{"formula": "Ag_4 adsorbed on the (2×2) O(hcp)/Ru(0001) surface at 0.25 ML O coverage", "case": "unreacted on the surface", "xc": "RPBE", "remark": "the same calculation in r2SCAN+rVV10 missed its lab check", "energy of the heaped or upright form less the flat-lying form [eV]": -0.12}
{"formula": "2-atom Cu cluster on the β-Si3N4(10-10) surface terminated by 4.5 NH2 and 4.5 NH per nm²", "case": "unreacted on the surface", "xc": "DFT-PBEsol", "remark": "the same calculation in r2SCAN+rVV10 missed its lab check; may include a change of the surface itself; an atom lies within the surface", "energy of the heaped or upright form less the flat-lying form [eV]": 0.22}
{"formula": "4-atom Sn cluster on the bare α-Al2O3(0001) surface", "case": "unreacted on the surface", "xc": "HSE06+D3(BJ)//r²SCAN+rVV10", "remark": "the same calculation in r2SCAN+rVV10 missed its lab check; the flat form isn't level", "energy of the heaped or upright form less the flat-lying form [eV]": 0.53}
{"formula": "Ti_6 on clean Ta-terminated θ-TaN(0001)", "case": "unreacted on the surface", "xc": "DFT-PBEsol", "remark": "the same calculation in r2SCAN+rVV10 missed its lab check; a larger cell may hold a lower, longer shape", "energy of the heaped or upright form less the flat-lying form [eV]": 1.33}